Zn4SeS3 (P-43m), Ge substituting for Zn, ordered compound, μi set to the pure elements by rev-vdW-DF2 with HSE06 band edges (remark: not checked against measurements) → E_form (EF at midgap) 2.07 eV, q minimizing the formation energy E_f(q) at EF = Eg/2 above the VBM 0.00 e
1T-HfS2 (P-3m1), Mn on Hf's site, with the pure elements as reservoirs by r2SCAN+rVV10 with HSE06 band edges (remark: not checked against measurements) → E_form (EF at midgap) 3.46 eV, q minimizing the formation energy E_f(q) at EF = Eg/2 above the VBM 0.00 e
3R-molybdenum(IV) sulfide, Er substituting for Mo, μi = μi(pure element) for every species by HSE (remark: a hybrid suits this metal reservoir poorly; the guest's 4f shell is frozen; not checked against measurements) → E_form (EF at midgap) 0.50 eV, q minimizing the formation energy E_f(q) at EF = Eg/2 above the VBM -2 e, E_form at the VBM (q = -1) 1.16 eV, E_form at the VBM (q = -2) 1.80 eV, E_form at the VBM (q = -3) 2.94 eV
Aurivillius-phase SBT (Cmc2_1), Er substituting for Sr, μi = μi(pure element) for every species by r2SCAN with HSE06 band edges (remark: the guest's 4f shell is frozen; not checked against measurements) → E_form (EF at midgap) -1.96 eV, q minimizing the formation energy E_f(q) at EF = Eg/2 above the VBM 1 e
ScAl7N8 (Cm), Li substituting for Al, alloy with ordered site occupancy, 2a crystallographic site with 4 adjacent nitrogen atoms, 1.91 Å away on average, μi set to the energy per atom of each pure element by r2SCAN with HSE06 band edges (remark: a lower state may be missing; not checked against measurements) → E_form (EF at midgap) 3.70 eV, q minimizing the formation energy E_f(q) at EF = Eg/2 above the VBM -2 e
MgZn3Se4 (P-43m), In substituting for Mg, ordered compound, μi set to the pure elements by rev-vdW-DF2 with HSE06 band edges (remark: not checked against measurements) → E_form (EF at midgap) 1.47 eV, q minimizing the formation energy E_f(q) at EF = Eg/2 above the VBM 1 e
YAG (yttrium aluminum garnet) (Ia-3d), Ce substituting for Y, μi = μi(pure element) for every species by HSE (remark: a hybrid suits this metal reservoir poorly; not checked against measurements) → E_form (EF at midgap) 0.09 eV, q minimizing the formation energy E_f(q) at EF = Eg/2 above the VBM 0.00 e, E_form at the VBM (q = +1) -2.97 eV, E_form at the VBM (q = 0) 0.09 eV, E_form at the VBM (q = -1) 6.28 eV
GaAlSb2 (P-4m2), interstitial Mg, ordered compound, μi set to the pure elements by r2SCAN+rVV10 with HSE06 band edges (remark: a lower state may be missing; the guest may have taken a host atom's site; not checked against measurements) → E_form (EF at midgap) 0.98 eV, q minimizing the formation energy E_f(q) at EF = Eg/2 above the VBM 0.00 e
InAlP2 (P-4m2), H substituting for P, μi = μi(pure element) for every species by HSE (remark: not checked against measurements) → E_form (EF at midgap) 3.02 eV, q minimizing the formation energy E_f(q) at EF = Eg/2 above the VBM 0.00 e, E_form at the VBM (q = +2) 1.47 eV, E_form at the VBM (q = 0) 3.02 eV, E_form at the VBM (q = -1) 4.74 eV, E_form at the VBM (q = -2) 6.74 eV
AlSb (F-43m), Au on Al's site, with the pure elements as reservoirs by HSE (remark: not checked against measurements) → E_form (EF at midgap) 1.47 eV, q minimizing the formation energy E_f(q) at EF = Eg/2 above the VBM -2 e, E_form at the VBM (q = 0) 1.94 eV, E_form at the VBM (q = -1) 2.39 eV, E_form at the VBM (q = -2) 3.22 eV
tetragonal barium titanium oxide, Bi substituting for Ti, μi = μi(pure element) for every species by r2SCAN with HSE06 band edges (remark: the perfect host is probably unstable at 0 K; not checked against measurements) → E_form (EF at midgap) 7.74 eV, q minimizing the formation energy E_f(q) at EF = Eg/2 above the VBM 1 e
stibnite antimony(III) sulfide, interstitial Ag, μi = μi(pure element) for every species by HSE (remark: a lower state may be missing; not checked against measurements) → E_form (EF at midgap) 0.56 eV, q minimizing the formation energy E_f(q) at EF = Eg/2 above the VBM 1 e, E_form at the VBM (q = +3) -1.06 eV, E_form at the VBM (q = +1) -0.36 eV, E_form at the VBM (q = -1) 2.44 eV
MgZn7Se8 (F-43m), interstitial Cu, ordered compound, μi set to the pure elements by r2SCAN with HSE06 band edges (remark: a lower state may be missing; not checked against measurements) → E_form (EF at midgap) 1.22 eV, q minimizing the formation energy E_f(q) at EF = Eg/2 above the VBM 1 e
In4AsP3 (P-43m), interstitial Mn, ordered compound, μi set to the pure elements by r2SCAN+rVV10 with HSE06 band edges (remark: a lower state may be missing; not checked against measurements) → E_form (EF at midgap) 0.42 eV, q minimizing the formation energy E_f(q) at EF = Eg/2 above the VBM 2 e
zinc-blende CdTe (F-43m), Mn on Cd's site, with the pure elements as reservoirs by r2SCAN+rVV10 with HSE06 band edges (remark: not checked against measurements) → E_form (EF at midgap) -0.14 eV, q minimizing the formation energy E_f(q) at EF = Eg/2 above the VBM 0.00 e
rhombohedral yttrium oxide fluoride, Rh substituting for Y, μi = μi(pure element) for every species by r2SCAN with HSE06 band edges (remark: not checked against measurements) → E_form (EF at midgap) 9.88 eV, q minimizing the formation energy E_f(q) at EF = Eg/2 above the VBM -1 e
Ga3AlP4 (P-43m), Cr on Al's site, an ordered alloy, with the pure elements as reservoirs by rev-vdW-DF2 with HSE06 band edges (remark: not checked against measurements) → E_form (EF at midgap) 2.17 eV, q minimizing the formation energy E_f(q) at EF = Eg/2 above the VBM 0.00 e
luzonite Ga3AlAs4 (P-43m), interstitial Au, an ordered alloy, with the pure elements as reservoirs by r2SCAN with HSE06 band edges (remark: a lower state may be missing; not checked against measurements) → E_form (EF at midgap) 2.52 eV, q minimizing the formation energy E_f(q) at EF = Eg/2 above the VBM 1 e
rhombohedral bismuth triselenide (R-3m), Au substituting for Bi, μi = μi(pure element) for every species by r2SCAN+rVV10 with HSE06 band edges (remark: not checked against measurements) → E_form (EF at midgap) 1.82 eV, q minimizing the formation energy E_f(q) at EF = Eg/2 above the VBM -2 e
BiSbTe3 (P2/m), Si substituting for Bi, ordered compound, μi set to the pure elements by r2SCAN+rVV10 with HSE06 band edges (remark: an unsure finite-size correction; not checked against measurements) → E_form (EF at midgap) 1.10 eV, q minimizing the formation energy E_f(q) at EF = Eg/2 above the VBM -1 e
paratellurite (tellurium(IV) oxide), Ir substituting for Te, μi = μi(pure element) for every species by HSE (remark: a hybrid suits this metal reservoir poorly; not checked against measurements) → E_form (EF at midgap) 2.71 eV, q minimizing the formation energy E_f(q) at EF = Eg/2 above the VBM -1 e, E_form at the VBM (q = +2) 1.16 eV, E_form at the VBM (q = +1) 1.82 eV, E_form at the VBM (q = 0) 3.12 eV, E_form at the VBM (q = -1) 4.80 eV
rhombohedral Sb2Te3 (R-3m), interstitial K, with the pure elements as reservoirs by HSE (remark: an unsure finite-size correction; a lower state may be missing; not checked against measurements) → E_form (EF at midgap) -0.24 eV, q minimizing the formation energy E_f(q) at EF = Eg/2 above the VBM 1 e, E_form at the VBM (q = +1) -0.48 eV
2H-molybdenum(IV) telluride (P6_3/mmc), interstitial Pd, μi = μi(pure element) for every species by r2SCAN+rVV10 with HSE06 band edges (remark: a lower state may be missing; not checked against measurements) → E_form (EF at midgap) 0.75 eV, q minimizing the formation energy E_f(q) at EF = Eg/2 above the VBM 0.00 e
cubic boron nitride, Pb substituting for B, μi = μi(pure element) for every species by HSE (remark: not checked against measurements) → E_form (EF at midgap) 14.53 eV, q minimizing the formation energy E_f(q) at EF = Eg/2 above the VBM 1 e, E_form at the VBM (q = +1) 11.63 eV
InAl3P4 (P-43m), Cr on In's site, an ordered alloy, with the pure elements as reservoirs by r2SCAN with HSE06 band edges (remark: not checked against measurements) → E_form (EF at midgap) 1.20 eV, q minimizing the formation energy E_f(q) at EF = Eg/2 above the VBM 0.00 e
Al8SbAs7 (F-43m), interstitial Pd, an ordered alloy, with the pure elements as reservoirs by r2SCAN with HSE06 band edges (remark: a lower state may be missing; not checked against measurements) → E_form (EF at midgap) 0.79 eV, q minimizing the formation energy E_f(q) at EF = Eg/2 above the VBM 0.00 e
tungstic oxide (P2_1/c), interstitial Mn, μi = μi(pure element) for every species by rev-vdW-DF2 with HSE06 band edges (remark: a lower state may be missing; not checked against measurements) → E_form (EF at midgap) -4.72 eV, q minimizing the formation energy E_f(q) at EF = Eg/2 above the VBM 4 e
cristobalite-like germanium(IV) selenide (I-42d), interstitial Ni, μi = μi(pure element) for every species by rev-vdW-DF2 with HSE06 band edges (remark: a lower state may be missing; not checked against measurements) → E_form (EF at midgap) 0.31 eV, q minimizing the formation energy E_f(q) at EF = Eg/2 above the VBM 0.00 e
cubic zinc(II) sulfide, Ge substituting for Zn, μi = μi(pure element) for every species by HSE (remark: not checked against measurements) → E_form (EF at midgap) 2.90 eV, q minimizing the formation energy E_f(q) at EF = Eg/2 above the VBM 1 e, E_form at the VBM (q = +2) -0.40 eV, E_form at the VBM (q = +1) 1.21 eV, E_form at the VBM (q = 0) 2.92 eV
dizinc stannate (P4_122), interstitial F, μi = μi(pure element) for every species by rev-vdW-DF2 with HSE06 band edges (remark: a lower state may be missing; the guest may have taken a host atom's site; not checked against measurements) → E_form (EF at midgap) 0.43 eV, q minimizing the formation energy E_f(q) at EF = Eg/2 above the VBM 1 e
Al4Sb3As (P-43m), Bi substituting for Al, ordered compound, μi set to the pure elements by rev-vdW-DF2 with HSE06 band edges (remark: not checked against measurements) → E_form (EF at midgap) 1.77 eV, q minimizing the formation energy E_f(q) at EF = Eg/2 above the VBM 0.00 e
In3AlAs4 (P-43m), Au substituting for In, ordered compound, μi set to the pure elements by rev-vdW-DF2 with HSE06 band edges (remark: not checked against measurements) → E_form (EF at midgap) 1.61 eV, q minimizing the formation energy E_f(q) at EF = Eg/2 above the VBM 0.00 e